Within HSE06@PBE, BiSbSTe2 (space group R3m) is found to have a theoretical electronic band gap of 0.18 eV.

rhombohedral silver cobalt oxide (space group R3̄m) was studied in DFT-LDA, where its theoretical electronic band gap equals 0.00 eV.